Calculated properties

According to PBEsol, the band of the C-C stretch of CH3 bonded to C (mixed with the skeletal bend at C bonded to three C and Hf; 2 modes per cell) at the reacting site after the step O-H* + Hf(MeCp)2Me(OMe) → O-Hf(MeCp)2Me* + MeOH on alpha-cristobalite SiO2 (101) surface carrying 4.9 × 10¹⁴ single silanols/cm² (1.6 nm² cell) (remark: not checked against measurements; the product may have lower forms) has an infrared intensity (per cell, field normal to the surface) of 0.6 km/mol.
At the PBEsol level, the band of the Ge-Si stretch of SiH3 bonded to Ge (one mode per cell) at the reacting site after the step SiH4(g) → SiH3* + H* (at neighbouring atoms of two dimers in one row (bare Ge and bare Ge)) on clean Si(001)-(2×1) surface (2.4 nm² cell) (remark: not checked against measurements; the product may have lower forms) shows an infrared intensity (per cell, field normal to the surface) of 0.0 km/mol.
According to PBEsol, the band of the Si-N stretch of NH2 bonded to Si (mixed with the motion of the slab's own bonds; the higher in wavenumber of 2 such; 2 modes per cell) at the reacting site after the step N-HfCl(NH2)2* + NH3 → N-Hf(NH2)3* + HCl (earlier: HfCl4 binds at N-H and loses Cl as HCl, then NH3 replaces the grafted group's Cl with NH2, releasing HCl (twice)) on (0001) surface of β-Si3N4 bearing 6.0 NH2 and 6.0 NH per square nanometer (1.5 nm² cell) (remark: not checked against measurements; the product may have lower forms; less sure, as it couples to atoms that were held) has an infrared intensity (per cell, field normal to the surface) of 71 km/mol.